Calculated properties

Within the study of adsorption in HSE06+D4 (starting from r2SCAN+rVV10's structures), CuIn2AsTe2(010) surface (Cc) is found to have an adsorption energy of H by HSE06+D4 of 0.08 eV.

V4Al5(001) surface (Fmmm) was studied in r²SCAN, where its surface energy equals 1.33 J/m².

YTl2 (Cmmm) was studied in r²SCAN, where its net magnetic moment equals 0.00 μB per atom.

La2SnTe (Cmcm) was studied in r²SCAN, where its net magnetic moment equals 0.00 μB per atom.

Within r2SCAN+U with independent particles and HSE06's gap, where absorption reaches 1 per μm, Cs4MnF6 (R-3c) (gap: HSE06, wavelength: 589, thickness: 500) (remark: 0.87 eV above the gap) is found to have a photon energy at which absorption reaches 1 per μm of 5.41 eV.

Within r²SCAN, BaCu2Ga (R-3m) is found to have a mean surface energy of the equilibrium shape of 0.82 J/m², a share of the equilibrium shape on its main form of face of 28 %, a flatness of the equilibrium shape of 1.1, an elongation of the equilibrium shape of 1, a sphericity of the equilibrium shape of 0.95 and a formation energy of a 5 nm particle of -0.106 eV per atom.

A neutral vacant N site in CaNb2N4 (Pnma) (N-rich chemical potentials) was studied in r²SCAN, where its formation energy equals 2.28 eV.

GaZr3S3 (P21/m) was studied in r²SCAN, where its volume equals 21.2 Å³ per atom.